Computed values

Q: What does r2SCAN+rVV10 give for the (01-12) facet of Li6PbZnF12 (#148) (atoms: as cut)?
A: The ionisation potential from a semi-local functional is 7.50 eV and the E_vac − E_CBM (semilocal DFT) is 4.78 eV.

Task: estimate the r2SCAN+rVV10 result for the (110) surface of Cu3VTe2S2 (Cmm2) (against: TiO2).
Answer: ionisation potential from a semi-local functional 4.30 eV and E_vac − E_CBM (semilocal DFT) 3.63 eV